First-principles data

PBEsol on r²SCAN geometries gives one impact of a neutral 25 eV Ar atom on α-quartz SiO<sub>2</sub>(0001) with 9.7 geminal silanol groups/nm², dosed with 2.8 HCl/nm² (incident along the normal, on a line that passes 1.88 Å from Cl 2.1 Å above the top and 0.48 Å from H 0.6 Å above the top, slab at 0 K) (remark: not checked against measurements; one trajectory, not a mean; too near zero to tell its sign) an E<sub>final</sub> − E<sub>initial</sub> (relaxed slab + outgoing species at rest vs. untouched slab + free projectile) of 0.89 eV.